Simulation summary

bare tungsten(110), HfCl4 adsorbed on a full inhibitor layer of hexanethiol (bound by HexSH → C6H13S* + ½ H2; 6.1 per nm²), 1.48 nm² cell
functional: r2SCAN+rVV10
shortest distance from the molecule's Hf to an inhibitor's H: 2.91 Å
height of the precursor's Hf above the undisturbed layer's top heavy atom: 3.6 Å
net Bader charge of the adsorbed molecule: -0.08 e

bare copper(111), methoxo(methyl)bis(methylcyclopentadienyl)hafnium adsorbed on a full inhibitor layer of butylphosphonic acid (bound by BuPO3H2 → PC4H10O3* + ½ H2; 5.4 per nm²), less one molecule per cell,, 1.48 nm² cell
functional: r2SCAN+rVV10
remark: the reference layer relaxed to a lower form
shortest distance from the molecule's Hf to an inhibitor's H: 3.19 Å
height of the precursor's Hf above the undisturbed layer's top heavy atom: 3.5 Å
net Bader charge of the adsorbed molecule: 0.01 e